We ran DFT-r2SCAN on an In atom (bonded to 6 O; to 7 O without the defect; 2.90 Å from the defect) at interstitial H (charge +1; as a hydroxyl; nearest metals Zn at 2.2 Å, Zn at 2.3 Å, Zn at 2.4 Å, In at 2.8 Å and In at 2.9 Å) in amorphous In-Ga-Zn oxide (In:Ga:Zn = 5:1:6) (remark: not checked against measurements; a learned potential made the glass; without the cell's charged background, about 0.2 eV higher per unit of positive charge; with the core hole its sign may differ) and found that its initial-state In 1s core-level binding energy shift relative to the In average in the defect-free film is 0.47 eV and its ΔEB(In 1s, initial state) with respect to the same site in the defect-free cell is 0.46 eV.

When an In atom (bonded to 6 O; 3.16 Å from the defect) at an O vacancy holding two H (charge +2; as one H on metal and a hydroxyl; the missing O was bonded to 3 In and 1 Zn; nearest metals In at 2.0 Å, In at 2.3 Å, In at 2.4 Å, Zn at 2.4 Å and Zn at 3.0 Å) in amorphous InGaZnO4 is calculated with DFT-r2SCAN (remark: not checked against measurements; a learned potential made the glass; without the cell's charged background, about 0.2 eV higher per unit of positive charge; with the core hole its sign may differ), the initial-state In 1s core-level binding energy shift relative to the In average in the defect-free film is 0.22 eV and the ΔEB(In 1s, initial state) with respect to the same site in the defect-free cell is 0.12 eV.